Simulation summary

Formula & Space group & Case & Functional & Computed band gap [eV] \\
\hline
Cs2Cd2OSe2 & C2/m & (010) surface, 10.8 Å film & HISS+SOC & 2.89 \\